{"formula": "Ge3Si13", "sg": "Cm", "case": "neutral Ge vacancy (site 3 of 3), 32-atom cell, Si-rich", "xc": "SevenNet-0 (machine-learned potential)", "formation energy [eV]": 2.07}
{"formula": "C3GeSi4", "sg": "P-43m", "case": "neutral C vacancy, relative to the pure elements, supercell of 64 atoms", "xc": "DFT (r2SCAN)", "formation energy [eV]": -0.10}
{"formula": "Li2O6TeZr", "sg": "R3", "case": "neutral Te vacancy, relative to the pure elements, supercell of 40 atoms", "xc": "DFT (PBEsol)", "remark": "doubtful: it includes the strain energy of another functional's geometry", "formation energy [eV]": 14.57}
{"formula": "Cu2InAlO4", "sg": "P-3m1", "case": "neutral Cu-on-In antisite, 32-atom cell, from the pure elements", "xc": "DFT (PBE)", "formation energy [eV]": 2.11}
{"formula": "N2TaW", "sg": "P-6m2", "case": "neutral N vacancy, relative to the pure elements, supercell of 36 atoms", "xc": "DFT (r2SCAN)", "formation energy [eV]": 1.45}
{"formula": "AlIn2N3", "sg": "P3m1", "case": "neutral In vacancy (site 3 of 4), relative to the pure elements, supercell of 36 atoms", "xc": "DFT (r2SCAN)", "formation energy [eV]": 6.32}
{"formula": "Hf2Se6Ti", "sg": "C2/m", "case": "neutral Se interstitial, relative to the pure elements, supercell of 27 atoms", "xc": "optB88-vdW", "remark": "doubtful: it includes the strain energy of another functional's geometry", "formation energy [eV]": 1.89}
{"formula": "Al4As5Ga", "sg": "Cm", "case": "neutral H interstitial defect, relative to the pure elements, supercell of 30 atoms", "xc": "DFT (r2SCAN)", "remark": "doubtful: it includes the strain energy of another functional's geometry", "formation energy [eV]": 1.82}
{"formula": "C4NbZr3", "sg": "R-3m", "case": "neutral C vacancy (next to 6 Zr), relative to the pure elements, supercell of 32 atoms", "xc": "PET-MAD-S 1.6 (machine-learned potential)", "formation energy [eV]": 1.25}
{"formula": "SiS2-type beryllium bromide", "case": "neutral F interstitial defect, beryllium-rich, 30 atoms/cell", "xc": "DFT (r2SCAN)", "remark": "doubtful: it includes the strain energy of another functional's geometry", "formation energy [eV]": -1.03}
{"formula": "HfO8Sn3", "sg": "Pmmm", "case": "neutral Sn vacancy (site 3 of 3), relative to the pure elements, supercell of 24 atoms", "xc": "DFT (r2SCAN)", "formation energy [eV]": 13.40}
{"formula": "AlGa2Sb3", "sg": "P3m1", "case": "neutral Al interstitial, relative to the pure elements, supercell of 24 atoms", "xc": "rSCAN", "remark": "doubtful: it includes the strain energy of another functional's geometry", "formation energy [eV]": 1.65}
{"formula": "C3NbTaTi", "sg": "I4mm", "case": "neutral C vacancy (next to 1 Nb, 1 Ta and 4 Ti), relative to the pure elements, supercell of 30 atoms", "xc": "PET-OMat-S (machine-learned potential)", "formation energy [eV]": 0.45}
{"formula": "AlGaIn2N4", "sg": "Pm", "case": "neutral In interstitial, relative to the pure elements, supercell of 32 atoms", "xc": "DFT (PBE)", "remark": "doubtful: it includes the strain energy of another functional's geometry", "formation energy [eV]": 9.22}
{"formula": "AlIr3", "sg": "Pm-3m", "case": "neutral Ir on the Al site, iridium-rich, 32 atoms/cell", "xc": "rev-vdW-DF2", "remark": "doubtful: it includes the strain energy of another functional's geometry", "formation energy [eV]": -0.66}
{"formula": "HfGe2", "sg": "Cmcm", "case": "neutral Hf interstitial, 30-atom cell, Ge-rich", "xc": "DFT (PBEsol)", "remark": "doubtful", "formation energy [eV]": 5.75}
{"formula": "HZO (HfZrO4)", "sg": "P2_1", "case": "neutral O interstitial, relative to the pure elements, supercell of 24 atoms", "xc": "DFT (PBE)", "formation energy [eV]": 1.63}
{"formula": "Ba2O6SnTi", "sg": "Amm2", "case": "neutral Ba vacancy, relative to the pure elements, supercell of 30 atoms", "xc": "DFT (PBE)", "remark": "doubtful", "formation energy [eV]": 8.67}
{"formula": "O7RuSr3V", "sg": "I4mm", "case": "neutral H interstitial defect, relative to the pure elements, supercell of 24 atoms", "xc": "DFT (PBE)", "formation energy [eV]": 1.50}
{"formula": "Mg3HgS3Se", "sg": "Pm", "case": "neutral Hg vacancy, 32-atom cell, from the pure elements", "xc": "DFT (PBEsol)", "formation energy [eV]": 2.24}
{"formula": "Mo2S2SeTe", "sg": "P3m1", "case": "neutral Te interstitial, relative to the pure elements, supercell of 24 atoms", "xc": "r2SCAN+rVV10", "remark": "doubtful: it includes the strain energy of another functional's geometry", "formation energy [eV]": 3.56}
{"formula": "lanthanum hexaboride (LaB6)", "sg": "Pm-3m", "case": "neutral La interstitial, lanthanum-rich, 28 atoms/cell", "xc": "DFT-LDA", "remark": "doubtful: it includes the strain energy of another functional's geometry", "formation energy [eV]": 9.46}
{"formula": "AsCu8Sb3", "sg": "P4mm", "case": "neutral Cu vacancy (site 3 of 6), relative to the pure elements, supercell of 24 atoms", "xc": "DFT (PBEsol)", "formation energy [eV]": 0.19}
{"formula": "beta-germanium nitride", "sg": "P6_3/m", "case": "neutral Ge interstitial, germanium-rich, 28 atoms/cell", "xc": "DFT (r2SCAN)", "remark": "doubtful: it includes the strain energy of another functional's geometry", "formation energy [eV]": 5.12}
{"formula": "Hf2NP", "sg": "R-3m", "case": "neutral Hf interstitial, relative to the pure elements, supercell of 28 atoms", "xc": "DFT (PBE)", "remark": "doubtful", "formation energy [eV]": 7.80}
{"formula": "Ge3N8Si3", "sg": "P-6", "case": "neutral N vacancy (next to 2 Ge and 1 Si), relative to the pure elements, supercell of 28 atoms", "xc": "DFT (PBE)", "remark": "doubtful: it includes the strain energy of another functional's geometry", "formation energy [eV]": 3.13}
{"formula": "AlAsGaN", "sg": "P3m1", "case": "neutral As vacancy, relative to the pure elements, supercell of 36 atoms", "xc": "SevenNet-l3i5 (machine-learned potential)", "formation energy [eV]": -0.35}
{"formula": "Ir3Te4Se4", "sg": "P-1", "case": "neutral Ir-on-Te antisite (site 2 of 2), 33-atom cell, from the pure elements", "xc": "rev-vdW-DF2", "remark": "doubtful: it includes the strain energy of another functional's geometry", "formation energy [eV]": 2.09}
{"formula": "Ga7Pt3", "sg": "Im-3m", "case": "neutral Ga vacancy (7-fold site), platinum-rich, 40 atoms/cell", "xc": "DFT (PBEsol)", "formation energy [eV]": 1.32}
{"formula": "BaO6SbTa", "sg": "P312", "case": "neutral Sb interstitial, relative to the pure elements, supercell of 27 atoms", "xc": "DFT (PBEsol)", "formation energy [eV]": 2.55}
{"formula": "Cd2SnO4", "sg": "Pbam", "case": "neutral Sn-on-Cd antisite, 28-atom cell, from the pure elements", "xc": "DFT (PBE)", "formation energy [eV]": 0.35}
{"formula": "Al6As2PSb3", "sg": "Pm", "case": "neutral As vacancy (site 1 of 2), relative to the pure elements, supercell of 48 atoms", "xc": "optB86b-vdW", "remark": "doubtful: it includes the strain energy of another functional's geometry", "formation energy [eV]": 3.35}